Calculated properties

Formula & Space group & Case & experiment & Method & Theoretical band gap [eV] \\
\hline
rhombohedral YLaAl$_2$O$_6$ & R3, No. 146 & - & - & DFT (r2SCAN) & 4.6 \\
monoclinic Mg$_6$SnZnSe$_8$ & C2/m, No. 12 & -2% biaxial strain in the (001) plane & - & HSE06@PBE & 0.7 \\
B1 magnesium telluride & - & - & MgTe (zincblende, F-43m): band gap = 3.4 eV (direct, low temperature) & DFT (PBEsol) & 0.4 \\
rhombohedral ordered In$_{0.4}$Al$_{0.6}$N & R3m, No. 160 & - & - & DFT (PBE) & 1.0 \\
Ga4TeSeS2 & - & sheet & - & HSE06@PBE & 2.2 \\
trigonal InAlPAs & P3m1, No. 156 & -2.4% biaxial strain in the (0001) plane & - & HSE06@PBE & 1.2 \\
tetragonal Ni$_9$Sn$_2$Sb & I4/mmm, No. 139 & - & - & DFT (PBE) & 0.0 \\
VMoN2 & R-3m & - & - & DFT (r2SCAN) & 0.0 \\
orthorhombic BaPbZr$_2$O$_6$ & Amm2, No. 38 & at 12 GPa & - & HSE06@PBE & 5.3 \\
B2 nickel monoaluminide & - & +1.5% biaxial strain in the (111) plane, other dimensions held & unstrained NiAl (CsCl structure, Pm-3m): band gap = 0 eV (metallic, no gap) & DFT (PBE) & 0.0 \\
rhombohedral GaAlB$_3$N$_5$ & R3m, No. 160 & +1.5% biaxial strain in the (11-20) plane, other dimensions held & - & DFT-LDA & 2.3 \\
orthorhombic ordered CdS$_{0.5}$Se$_{0.5}$ & I2$_1$2$_1$2$_1$, No. 24 & - & - & DFT-LDA & 0.6 \\
rhombohedral AuAgZn$_6$ & R$\bar{3}$m, No. 166 & - & - & DFT-LDA & 0.0 \\
GeSb2SeTe3 & Imm2 & at 2 GPa & - & DFT (r2SCAN) & 0.0 \\
Mg3Zn5O8 & Pm & - & - & HSE06@PBE & 3.4 \\
monoclinic CoPt$_4$Pd$_3$Si$_8$ & Pm, No. 6 & +3.6% uniaxial strain along [100] & - & DFT-LDA & 0.0 \\